First-principles data

* 4H-SiC(000-1) with one H per top C atom, after an uptake of 4.1 HCl nm⁻², 0.98 nm² surface cell: r²SCAN+rVV10 (remark: a rebuilt layer, which a real surface needn't reach; on the hexagonally stacked one of this polytype's two terraces) number of cleaved back bonds in the supercell 4
* Au(111) slab, initially bare, with Cl surface coverage of 13.7 atoms per square nanometre, 0.87 nm² surface cell: r²SCAN+rVV10 (remark: a rebuilt layer, which a real surface needn't reach) number of cleaved back bonds in the supercell 17
* Ir(100) slab, initially bare, with N surface coverage of 0.9 atoms per square nanometre, 1.18 nm² surface cell: r²SCAN+rVV10 number of cleaved back bonds in the supercell 0
* Cu(100) slab, initially bare, with F surface coverage of 3.9 atoms per square nanometre, 1.01 nm² surface cell: r²SCAN+rVV10 number of cleaved back bonds in the supercell 0